DFT results

DD-PBE0 on HSE06 geometries gives a Sb substitutional on N in wurtzite gallium(III) nitride (charge +1, spin 1/2, about C1 symmetry, nucleus: Ga with 3 N at 1.93 Å and 1 Sb at 2.40 Å, 2.4 Å from the atom with the most spin) a quadrupole coupling eQVzz/h of ⁶⁹Ga of 19.0 MHz and a net spin on the atom (in its Voronoi cell) of -0.001 electrons.
PBEsol on HSE06 geometries gives F at an interstitial site in InGaZnO4 (IGZO) (#10) (Ga and Zn ordered in rows, charge +2, spin 3/2, about Cs symmetry, nucleus: Ga with 5 O at 1.89 to 2.10 Å, 1.9 Å from the atom with the most spin) a quadrupole coupling eQVzz/h of ⁶⁹Ga of 7.73 MHz and a net spin on the atom (in its Voronoi cell) of -0.006 electrons.
DFT-HSE06 gives the N-vacancy pair (N_O–V_Ga) in monoclinic gallium(III) oxide (charge +3, spin 1/2, on the Ga site with 4 O at a mean 1.84 Å and the O site with 3 Ga at a mean 1.91 Å, about Cs symmetry, nucleus: Ga with 5 O at 1.89 to 2.05 Å, 3.52 Å from the atom with the most spin, mean of 2 alike) a quadrupole coupling eQVzz/h of ⁶⁹Ga of 29.9 MHz, a field-gradient asymmetry η of 0.46, a net spin on the atom (in its Voronoi cell) of 0.004 electrons, a net p spin on the atom (in its PAW sphere) of 0.001 electrons and a net d spin on the atom (in its PAW sphere) of 0.001 electrons.